Simulation summary

We ran PBE0-D3(BJ) on r2SCAN+rVV10 geometries on the reaction Si-N + HCl → Si-Cl + H-N of one molecule with one Si-N bond in amorphous Si<sub>3</sub>N<sub>4</sub> network (local geometry of one bond selected for a low transition state: length 1.65 Å, Si–N–Si angles involving it 118° and 132°, 4 N nearest neighbours at the attacked Si, 3 Si at the leaving N) (remark: a learned potential made the glass) and found that its theoretical E<sub>g</sub>(Γ) before the molecule arrives is 4.89 eV.
We ran r2SCAN+rVV10 on the reaction Si-O + H2O → Si-OH + H-O of one molecule with one Si-O bond in amorphous SiOₓ with x = 1.75 (modelled as Si40O70) (at one 1.63 Å bond picked for a low transition state, with the attacked Si bonded to 4 O, and the leaving O to 2 Si at an angle of 137° to the bond) (remark: the glass is a bond-switching model) and found that its theoretical E<sub>g</sub>(Γ) before the molecule arrives is 4.81 eV, its theoretical Γ–Γ gap of the periodic cell at the reactant-complex geometry is 4.78 eV, its theoretical E<sub>g</sub> (Γ point, TS) is 4.87 eV and its theoretical zone-center band gap of the reacted supercell is 4.89 eV.
We ran r2SCAN+rVV10 on the reaction Al-N + NH3 → Al-NH2 + H-N of one molecule with one Al-N bond in amorphous AlN network (at one 2.06 Å bond picked as typical, with the attacked Al bonded to 4 N, and the leaving N to 5 Al at angles of 90°, 96°, 110° and 154° to the bond) (remark: a learned potential made the glass) and found that its theoretical E<sub>g</sub>(Γ) before the molecule arrives is 2.61 eV.
When the reaction Si-O + H2 → Si-H + H-O of one molecule with one Si-O bond in amorphous HfSiO<sub>4</sub> network (scission of a representative 1.61 Å bond, with 4 O around the attacked silicon and 2 Si subtending 136° at the leaving oxygen) is calculated with PBE0-D3(BJ) on r2SCAN+rVV10 geometries (remark: a learned potential made the glass; the highest of 2 saddles; the attacked bond doesn't fully break; a higher saddle may lie on the way), the theoretical E<sub>g</sub> (Γ point, TS) is 6.39 eV.
We ran PBE0-D3(BJ) on r2SCAN+rVV10 geometries on the reaction Si-O + H2O → Si-OH + H-O of one molecule with one Si-O bond in organosilicate glass (SiCOH) with CH3/Si = 1/3 (Si<sub>30</sub>C<sub>10</sub>O<sub>55</sub>H<sub>30</sub> model) (scission of a representative 1.6 Å bond, with 4 O around the attacked silicon and 2 Si subtending 164° at the leaving oxygen) (remark: the glass is a bond-switching model; a higher saddle may lie on the way) and found that its theoretical E<sub>g</sub> (Γ point, TS) is 7.79 eV.
When the reaction La-O + HF → La-F + H-O of one molecule with one La-O bond in amorphous La<sub>2</sub>O<sub>3</sub> network (local geometry of one bond selected for a low transition state: length 2.36 Å, La–O–La angles involving it 106° and 106°, 6 O nearest neighbours at the attacked La, 3 La at the leaving O) is calculated with PBE0-D3(BJ) on r2SCAN+rVV10 geometries (remark: a learned potential made the glass), the theoretical E<sub>g</sub>(Γ) before the molecule arrives is 5.65 eV.
When the reaction Si-O + NH3 → Si-NH2 + H-O of one molecule with one Si-O bond in fluorine-doped silicate glass (SiOF) with 7 at% F (Si<sub>36</sub>F<sub>8</sub>O<sub>68</sub> supercell) (scission of a representative 1.62 Å bond, with 4 O around the attacked silicon and 2 Si subtending 142° at the leaving oxygen) is calculated with PBE0-D3(BJ) on r2SCAN+rVV10 geometries (remark: the glass is a bond-switching model), the theoretical E<sub>g</sub>(Γ) before the molecule arrives is 8.47 eV, the theoretical Γ–Γ gap of the periodic cell at the reactant-complex geometry is 7.91 eV, the theoretical E<sub>g</sub> (Γ point, TS) is 7.14 eV and the theoretical zone-center band gap of the reacted supercell is 7.55 eV.
When the reaction B-N + H2O → B-OH + H-N of one molecule with one B-N bond in a-SiBCN containing 8 at.% H (Si<sub>28</sub>B<sub>24</sub>N<sub>54</sub>C<sub>8</sub>H<sub>10</sub> cell) (scission of a representative 1.43 Å bond, with 3 N around the attacked boron and 3 B around the leaving nitrogen, whose other bonds lie 111° and 123° from it) is calculated with PBE0-D3(BJ) on r2SCAN+rVV10 geometries (remark: the glass is a bond-switching model; this glass's gap and easiest reactions may be those of defects; the attacked bond doesn't fully break), the theoretical E<sub>g</sub> (Γ point, TS) is 4.09 eV and the theoretical zone-center band gap of the reacted supercell is 4.12 eV.